Q: What does HSE06 hybrid DFT give for Al3NAs2 in P3m1?
A: The calculated electronic band gap is 0.00 eV.